Computed values

- C in Fd-3m, #227, substitutional cadmium, charge -1, spin 1/2, about C3v symmetry, nucleus: C with 4 C at 1.52 to 1.55 Å, 2.29 Å from the atom with the most spin, mean of 3 alike: PBEsol on HSE06 geometries (remark: a mean over unlike nuclei or directions) isotropic ¹³C hyperfine coupling constant 25.4 MHz, anisotropic ¹³C HFC A_aniso (A∥ = A_iso + 2A_aniso) 3.50 MHz, N↑ − N↓ in the atom's Voronoi cell 0.028 electrons
- 4H-SiC, molybdenum interstitial defect, 4H polytype, charge +2, spin 1, about Cs symmetry, nucleus: C with 4 Si at 1.86 to 2.07 Å and 1 Mo at 2.13 Å, 2.13 Å from the atom with the most spin: r2SCAN on HSE06 geometries (remark: the ground state is unsure; in a test radical the isotropic part was over 25% off the all-electron value) isotropic ¹³C hyperfine coupling constant 9.32 MHz, anisotropic ¹³C HFC A_aniso (A∥ = A_iso + 2A_aniso) -3.75 MHz
- c-BN, pair made of a carbon substitutional on boron and a hydrogen interstitial defect, charge +1, spin 1/2, about C3v symmetry, nucleus: C with 1 H at 1.27 Å and 3 N at 1.44 Å, part of the defect and with the most spin: DD-PBE0 on HSE06 geometries isotropic ¹³C hyperfine coupling constant 142 MHz, anisotropic ¹³C HFC A_aniso (A∥ = A_iso + 2A_aniso) 72.3 MHz, N↑ − N↓ in the atom's Voronoi cell 0.457 electrons
- AlN, pair made of a carbon substitutional on nitrogen and an yttrium substitutional on aluminum, charge 0, spin 1/2, about C3v symmetry, nucleus: C with 3 Al at 1.94 Å and 1 Y at 2.22 Å, part of the defect and with the most spin: HSE06 hybrid DFT isotropic ¹³C hyperfine coupling constant 45.6 MHz, anisotropic ¹³C HFC A_aniso (A∥ = A_iso + 2A_aniso) 62.4 MHz, N↑ − N↓ in the atom's Voronoi cell 0.698 electrons, s-orbital spin population in the atom's PAW sphere 0.018 electrons, integrated p spin density inside the atomic PAW sphere 0.352 electrons
- monoclinic ZrO2 in P21/c, C on O's site next to Mg on Zr's site, charge -1, spin 1/2, on the O site with 3 Zr at a mean 2.09 Å, about C1 symmetry, nucleus: C with 1 O at 1.40 Å, 3 Zr at 2.27 to 2.61 Å and 1 Mg at 2.50 Å, part of the defect and with the most spin: HSE06 hybrid DFT (remark: this charge is never the stable one) isotropic ¹³C hyperfine coupling constant 38.8 MHz, anisotropic ¹³C HFC A_aniso (A∥ = A_iso + 2A_aniso) 53.9 MHz, N↑ − N↓ in the atom's Voronoi cell 0.599 electrons, s-orbital spin population in the atom's PAW sphere 0.016 electrons, integrated p spin density inside the atomic PAW sphere 0.289 electrons
- alpha-Al2O3, pair made of a carbon substitutional on oxygen and a hafnium substitutional on aluminum, charge 0, spin 1/2, about C1 symmetry, nucleus: C with 3 Al at 1.91 to 2.01 Å and 1 Hf at 2.05 Å, part of the defect and with the most spin: PBEsol on HSE06 geometries isotropic ¹³C hyperfine coupling constant 49.1 MHz, anisotropic ¹³C HFC A_aniso (A∥ = A_iso + 2A_aniso) 61.1 MHz, N↑ − N↓ in the atom's Voronoi cell 0.696 electrons